Formula	Case	Method	Remark	Result
otherwise clean GaN(10$\bar{1}$0) surface	reaction CH3* + H* → CH4(g) (recombinative desorption) at two top atoms that surface each other across a trough (Ga-CH3 and N-H), surface cell area 1.32 nm²	r2SCAN+rVV10	-	Bader partial charge of the reacting gallium atom at the transition state 1.63 e; Bader partial charge of the reacting nitrogen atom at the transition state -1.57 e; Bader partial charge of the reacting hydrogen atom at the transition state 0.38 e; Bader partial charge of the reacting carbon atom at the transition state -0.48 e
bare a-InGaZnO$_4$	etch step CH3Cl(g) → CH3 (on 1 O) + Cl (on 2 Zn) (CH3Cl breaking its C-Cl bond), surface unit cell of 1.16 nm²	r2SCAN+rVV10	one patch of a glass that a learned potential made	atomic charge of the reacting Ga atom at the transition state from Bader analysis 1.96 e; atomic charge of the reacting O atom at the transition state from Bader analysis -1.15 e; atomic charge of the reacting C atom at the transition state from Bader analysis 0.10 e; atomic charge of the reacting Cl atom at the transition state from Bader analysis -0.49 e
clean GaAs(110)	reaction SiH4(g) → SiH3* + H* (dissociative adsorption; SiH3 goes to the As atom and H to the Ga atom) at two top atoms that surface each other across a trough (bare Ga and bare As), 1.35 nm² cell	r2SCAN+rVV10	-	Bader partial charge of the reacting gallium atom at the transition state 0.82 e; Bader partial charge of the reacting arsenic atom at the transition state -0.92 e; Bader partial charge of the reacting silicon atom at the transition state 2.53 e; Bader partial charge of the reacting hydrogen atom at the transition state -0.45 e
GaP (001) (clean, 2x4 mixed-dimer reconstruction)	reaction AsH3(g) → AsH2* + H* (dissociative adsorption; AsH2 goes to the Ga atom and H to the P atom) at the two atoms of one dimer (bare Ga and bare P), surface cell area 2.36 nm²	r2SCAN+rVV10	-	Bader partial charge of the reacting gallium atom at the transition state 0.43 e; Bader partial charge of the reacting phosphorus atom at the transition state -0.76 e; Bader partial charge of the reacting arsenic atom at the transition state 0.35 e; Bader partial charge of the reacting hydrogen atom at the transition state 0.03 e